First-principles data

ZrTi$_2$Se$_6$, neutral titanium vacancy (VTi) in a sheet, 27-atom host supercell by DFT (r2SCAN) (remark: doubtful) => electron affinity 5.23 eV
SrSeO$_3$ (space group Pnma, #62), (100)-oriented surface, 6.2 Å thick by vdW-DF-cx => electron affinity 0.47 eV
RbDyO$_2$ (space group R-3m, #166), (11-20)-oriented surface, 3.5 Å thick by DFT (PBEsol) => electron affinity 2.00 eV
CaSnO3 (space group Cmcm), (110) surface, 12.0 Å film by optB86b-vdW => electron affinity 4.04 eV
ordered Sn$_{0.2}$Ge$_{0.8}$ (space group I4$_1$/a, #88), (101)-oriented surface, film thickness: 9.9 Å, termination: H by DFT (PBEsol) => electron affinity 3.69 eV
ScOI (space group C2/m), sheet, 1 layer by vdW-DF3-opt2 => electron affinity 3.94 eV
InSbSe$_3$, substitutional lead impurity at the indium site (PbIn) in a sheet, x_Pb = 14.3% by DFT (PBEsol) (remark: doubtful) => electron affinity 5.22 eV
Hg2ZnSTe2 (space group I-4m2), (100) surface, 10.9 Å film by DFT (LDA) => electron affinity 4.80 eV